First-principles data

Within transition-state theory on rev-vdW-DF2//r2SCAN+rVV10 (no better than guessing on published processes), the initial uptake of MoCl5 after the inhibitor C6H6 (100 Pa; a layer with a one-molecule gap in each cell wherever it stays) on bare Mo(110) versus amorphous Si3N4 with 4.3 NH2 and 4.3 NH per nm² (precursor at 10 Pa) (remark: this method missed its lab check on sticking probabilities; first steps on ideal surfaces, not a film's selectivity; one patch of a glass that a learned potential made; the slab has a lower form; this approach missed its lab check on selectivity; uptake on Mo(110) may be too high; uptake on Si3N4 may be too high) is found to have a log10 of the uptake selectivity for Mo(110) over Si3N4 (ratio of rates) at 250 °C of 0.0 and a log10 of the uptake selectivity for Mo(110) over Si3N4 (ratio of rates) at 400 °C of 0.5.